First-principles data

## the gas-phase ion-pair formation e⁻ + nBuOH → CH2CH2OH⁺ (rearranged) + C2H5⁻ + e⁻, parent molecule: 1-butanol
B2GP-PLYP-D3(BJ)//ωB97X-D3(BJ) results
remark: not checked against measurements
0 K thermochemical limit for the reaction: 10.33 eV